r²SCAN+rVV10 gives As1 Mn1 O1 Y1 in I4mm, tetragonal an ε_misfit for the best simple lattice match to Fe(001) without symmetry breaking of 1.3 %. r2SCAN meta-GGA predicts that Mn6Co4Al5 in I4/mmm has a N(EF) of 0.33 per eV per atom. r2SCAN meta-GGA predicts that SrZn(CO3)2 in I-42d has an ε_misfit on Ge(001) (best match with symmetry retained) of 0.7 %. r2SCAN meta-GGA gives As2 Fe1 Mn1 Sr1 in P3̄m1, trigonal a total magnetic moment per atom of 0.00 μB/atom.